compound; symmetry; theory; remark; result
monoclinic MnUF6·3H2O; C2/c; r2SCAN+U; -; "sizes of spin moments (with spin-orbit coupling, Mn) 4.23 μB; sizes of spin moments (with spin-orbit coupling, U) 1.61 μB; net spin moment (with spin-orbit coupling) 6.90 μB per formula unit"
tetragonal Mg2ZrIn intermetallic; P4/mmm; r²SCAN; -; "elastic constant (C11) 116 GPa; elastic constant (C12) 66.6 GPa; elastic constant (C13) 39.7 GPa; elastic constant (C33) 115 GPa; elastic constant (C44) 59.3 GPa; elastic constant (C66) 68.6 GPa"
monoclinic HgFeCl14 (mercury iron chloride); C2; r2SCAN+rVV10; -; "field gradient Vzz (Fe) 2.37 ×10²¹ V/m²; field gradient's asymmetry (Fe) 0.25"
Na2AlSi3O8(OH); P-1; r²SCAN; -; "elastic constant (C24) 5.3 GPa; elastic constant (C25) -4.2 GPa; elastic constant (C26) 5.5 GPa; elastic constant (C34) 6.1 GPa; elastic constant (C35) -1.3 GPa; elastic constant (C36) -5.7 GPa"
ScMg2CSb; P4/mmm; r²SCAN; -; "interband ε2 (0.5 eV) 4.7; interband ε2 (0.75 eV) 5.5; interband ε2 (1 eV) 5.8; interband ε2 (1.25 eV) 9.6; interband ε2 (1.5 eV) 14; interband ε2 (2 eV) 16"
monoclinic Sc3Ta2WC6 (scandium tantalum tungsten carbide); C2/m; r²SCAN; -; volume 11.5 Å³/atom
orthorhombic IrAgB (iridium silver boride); Fdd2; r²SCAN; -; "interband ε2 (0.5 eV) 53; interband ε2 (0.75 eV) 27; interband ε2 (1 eV) 20; interband ε2 (1.25 eV) 18; interband ε2 (1.5 eV) 15; interband ε2 (2 eV) 19"
triclinic NbS2Br2; P-1; r2SCAN+rVV10; -; "bulk over shear modulus 1.71; longitudinal sound speed 3.33 km/s; transverse sound speed 1.91 km/s; mean sound speed 2.12 km/s; Debye temperature 217 K; minimum lattice thermal conductivity 0.47 W/(m K)"
orthorhombic Ca3Ag11 intermetallic; Immm; r²SCAN; -; volume 21.3 Å³/atom
tetragonal V4Mn5Si (vanadium manganese silicide); P4/mmm; r²SCAN; metallic, and in good metals electrons carry most of the heat; "bulk over shear modulus 1.13; longitudinal sound speed 5.82 km/s; transverse sound speed 3.70 km/s; mean sound speed 4.07 km/s; Debye temperature 515 K; minimum lattice thermal conductivity 1.3 W/(m K)"
tetragonal SrIn2Bi intermetallic; P4/mmm; r2SCAN+rVV10; -; "wavelength (dip in reflectance) 440 nm; reflectance (dip in reflectance) 67 %"
BiNpO4; P4/mmm; r²SCAN; -; "sizes of spin moments (with spin-orbit coupling, Np) 1.84 μB; net spin moment (with spin-orbit coupling) 1.88 μB per formula unit"
tetragonal Ni2WSe4 (nickel tungsten selenide); I-42m; r2SCAN+rVV10; -; volume 22.6 Å³/atom
SrPdZn2; Cmcm; r²SCAN; -; "shear modulus 18.5 GPa; Young's modulus 49.0 GPa; Poisson ratio 0.32; density 6.26 g/cm³; hydrostatic bulk modulus 44.6 GPa; universal anisotropy index 0.41"
tetragonal Ni4RuAl5 intermetallic; P4/mmm; r²SCAN; -; "interband ε2 (0.5 eV) 64; interband ε2 (0.75 eV) 42; interband ε2 (1 eV) 26; interband ε2 (1.25 eV) 16; interband ε2 (1.5 eV) 10; interband ε2 (2 eV) 10"
NASICON-type Hf2Na4Ge3O12; -; HSE06; -; "theoretical least direct gap 5.53 eV; theoretical band gap with spin-orbit coupling 5.53 eV; theoretical least direct gap with spin-orbit coupling 5.53 eV"